{"compound": "MgCe", "space_group": "Pm-3m", "method": "HSE06 hybrid DFT", "DOS within ~0.2 eV of E_F [states/eV per atom]": 1.969}
{"compound": "CsCo2S2", "space_group": "I4/mmm", "method": "r2SCAN-L", "DOS within ~0.2 eV of E_F [states/eV per atom]": 0.764, "degree of spin polarisation around E_F [%]": 46.38, "highest spin moment of any atom [Bohr magnetons]": 0.788}
{"compound": "VMo", "space_group": "Pm-3m", "system": "(110)-oriented surface, 8.6 Å thick film", "method": "DFT (PBEsol)", "DOS within ~0.2 eV of E_F [states/eV per atom]": 0.951}
{"compound": "YB6 (yttrium hexaboride)", "space_group": "Pm-3m", "system": "(110)-oriented surface, 14.4 Å thick film", "method": "HISS", "DOS within ~0.2 eV of E_F [states/eV per atom]": 0.133}
{"compound": "AuCu2Zn", "space_group": "I4/mmm", "system": "(100)-oriented surface, 7.5 Å thick film", "method": "DFT-LDA", "remark": "doubtful: the k-mesh, or the interpolation on it, may be too coarse", "DOS within ~0.2 eV of E_F [states/eV per atom]": 0.296}
{"compound": "CuSO4 (copper sulphate)", "space_group": "P-42c", "system": "(101)-oriented surface, 11.8 Å thick film", "method": "r2SCAN meta-GGA", "DOS within ~0.2 eV of E_F [states/eV per atom]": 0.235, "degree of spin polarisation around E_F [%]": 30.32, "highest spin moment of any atom [Bohr magnetons]": 0.624}
{"compound": "RhPdNiAl", "space_group": "F-43m", "method": "HSE12s", "remark": "doubtful: the run may have ended in a false, metastable or unconverged electronic or spin state", "DOS within ~0.2 eV of E_F [states/eV per atom]": 0.622, "degree of spin polarisation around E_F [%]": -80.32, "highest spin moment of any atom [Bohr magnetons]": 1.330}
{"compound": "Sc6Zr2Ag", "space_group": "P-62m", "system": "(10-10)-oriented surface, 14.6 Å thick film", "method": "r2SCAN meta-GGA", "DOS within ~0.2 eV of E_F [states/eV per atom]": 1.374}
{"compound": "α-CV2", "system": "(001)-oriented surface, 7.5 Å thick film", "method": "r2SCAN meta-GGA", "DOS within ~0.2 eV of E_F [states/eV per atom]": 0.559}
{"compound": "TaPt", "space_group": "P4/mmm", "system": "(101)-oriented surface, 9.2 Å thick film", "method": "HSE06 hybrid DFT", "DOS within ~0.2 eV of E_F [states/eV per atom]": 0.608}
{"compound": "LaAuInGa2", "space_group": "Imm2", "system": "(100)-oriented surface, 6.5 Å thick film", "method": "r2SCAN meta-GGA", "DOS within ~0.2 eV of E_F [states/eV per atom]": 0.526}
{"compound": "CoGa2", "space_group": "Fddd", "system": "(010)-oriented surface, 8.7 Å thick film", "method": "r2SCAN meta-GGA", "DOS within ~0.2 eV of E_F [states/eV per atom]": 0.708}
{"compound": "SrLaCo", "space_group": "Cmcm", "system": "(001)-oriented surface, 7.9 Å thick film", "method": "DFT (PBEsol)", "DOS within ~0.2 eV of E_F [states/eV per atom]": 1.159}
{"compound": "AuSn2", "space_group": "C2/c", "system": "(001)-oriented surface, 10.7 Å thick film", "method": "HSE06 hybrid DFT", "remark": "doubtful", "DOS within ~0.2 eV of E_F [states/eV per atom]": 0.429}
{"compound": "SrAgIn2Sn", "space_group": "I4mm", "system": "(100)-oriented surface, 6.9 Å thick film", "method": "HSE06 hybrid DFT", "DOS within ~0.2 eV of E_F [states/eV per atom]": 0.326}
{"compound": "FeCoSn4", "space_group": "I422", "system": "(100)-oriented surface, 6.3 Å thick film", "method": "DFT (PBEsol)", "DOS within ~0.2 eV of E_F [states/eV per atom]": 0.781, "degree of spin polarisation around E_F [%]": -48.22, "highest spin moment of any atom [Bohr magnetons]": 1.519}
{"compound": "WAs2", "space_group": "Cmc21", "system": "(110) surface, 12.6 Å film", "method": "DFT (PBEsol)", "DOS within ~0.2 eV of E_F [states/eV per atom]": 0.427}
{"compound": "SrWGaO5", "space_group": "C2/c", "system": "(110)-oriented surface, 10.3 Å thick film", "method": "r2SCAN meta-GGA", "DOS within ~0.2 eV of E_F [states/eV per atom]": 0.266}
{"compound": "ZrIn3", "space_group": "I4/mmm", "system": "(100)-oriented surface, 6.3 Å thick film", "method": "DFT-LDA", "remark": "doubtful", "DOS within ~0.2 eV of E_F [states/eV per atom]": 0.860}
{"compound": "ZrV3C4", "space_group": "R-3m", "method": "DFT (PBEsol)", "DOS within ~0.2 eV of E_F [states/eV per atom]": 0.479, "Hill shear modulus [GPa]": 200.4, "VRH Young's modulus [GPa]": 490.6, "C11 [GPa]": 543.3, "C12 [GPa]": 144.7, "C13 [GPa]": 190.7}
{"compound": "CoNi2Zn", "space_group": "P4/mmm", "system": "(110) surface, 7.1 Å film", "method": "DFT (PBEsol)", "DOS within ~0.2 eV of E_F [states/eV per atom]": 0.976, "degree of spin polarisation around E_F [%]": -59.36, "highest spin moment of any atom [Bohr magnetons]": 1.856}
{"compound": "MnFeS3", "space_group": "P21/m", "system": "(110) surface, 11.2 Å film", "method": "HSE06 hybrid DFT", "DOS within ~0.2 eV of E_F [states/eV per atom]": 0.092, "degree of spin polarisation around E_F [%]": 99.34, "highest spin moment of any atom [Bohr magnetons]": 3.751}
{"compound": "TaWAu", "space_group": "P4/nmm", "system": "(100)-oriented surface, 6.6 Å thick film", "method": "DFT (PBEsol)", "DOS within ~0.2 eV of E_F [states/eV per atom]": 0.771}
{"compound": "MnCo4Ni4", "system": "(100) thin film, thickness ≈ 11 Å, indices referred to the ordered cell, Pd substituted for the outermost Ni", "method": "DFT (PBEsol)", "DOS within ~0.2 eV of E_F [states/eV per atom]": 1.170, "degree of spin polarisation around E_F [%]": -53.58, "highest spin moment of any atom [Bohr magnetons]": 3.347}